Simulation summary

With r²SCAN, we obtain for orthorhombic K2O2 (Cmce) an average electron effective mass of 1.10 m₀. Calculations on orthorhombic Ce2NpN4 (Pbam) with r²SCAN yield a formation energy of -1.63 eV/atom.